Calculated properties

## SiOCH model surface of methylated a-SiO2 (2.8 Si-CH3/nm², 1.4 OH/nm²), trimethoxy(propyl)silane adsorbed, 1.45 nm² periodic slab model
rev-vdW-DF2//r2SCAN+rVV10 results
remark: not checked against measurements; one patch of a glass that a learned potential made; the slab may have a lower form
adsorption energy for molecular (undissociated) adsorption, negative if favorable: -0.93 eV